Formula; Space group; Theory; b-axis hole mass mh,b [m_0]; Hole mass 8° off the a-axis [m_0]
Eu2BN2I; P21/m; DFT-r2SCAN; 22; 40